Task: estimate the r2SCAN+rVV10 result for the band of the free O-H stretch of hydrogen-bonded OH2 bonded to Y (one mode per cell) at the reacting site before the step Y-O-H* + HfCl4 → Y-O-HfCl3* + HCl (earlier: YCp3 binds at O-H and loses Cp as CpH, then H2O replaces the grafted group's Cp with OH, releasing CpH (twice)) on α-cristobalite SiO₂(101) surface with 4.9 single silanol groups per nm² (1.6 nm² cell) (remark: one OH had gained or lost an atom beforehand, which the equation doesn't show; noisy force constants).
Answer: Cartesian force constant between the bond's two atoms (along the bond) 49.1 eV/Å²

Q: What does DD-PBE0 on HSE06 geometries give for the lanthanum-tin pair (La_Hf–Sn_Hf) in monoclinic HfO₂ [P2₁/c] (charge 0, spin 1/2, about C1 symmetry, nucleus: O with 1 Sn at 2.00 Å, 1 Hf at 2.09 Å, 1 O at 2.14 Å and 1 La at 2.41 Å, 2.14 Å from the atom with the most spin)?
A: The isotropic ¹⁷O hyperfine coupling a is -51.5 MHz, the axial ¹⁷O hyperfine coupling b (A∥ = a + 2b) is -61.8 MHz, the quadrupole coupling eQVzz/h of ¹⁷O is 6.00 MHz and the net spin on the atom (in its Voronoi cell) is 0.371 electrons.

Q: What does r2SCAN molecular dynamics give for the recoil ejection of Al2Cl5 from the surface of hydroxylated α-Al2O3(0001), with 15.3 bridging OH per nm², then modified (OH replaced by Cl: 15.3 per nm²) (kick along the outward normal to the group Al2Cl5 as a whole, which has 2 Al-Cl bonds to the surface and whose Al lies 1.71 Å below the highest atom, 1.37 nm² cell at 0 K, one trajectory after a recoil of 3.395 eV, the departing fragment being the kicked atoms with any ligands that hung on them, less any that have broken away)?
A: The rise of the departing fragment (at 764.02 fs) is 6.50 Å.